First-principles data

Within DFT (r2SCAN), a (104)-oriented ScRh2Si2 surface (space group I4/mmm) is found to have an E_surf of 1.80 J/m².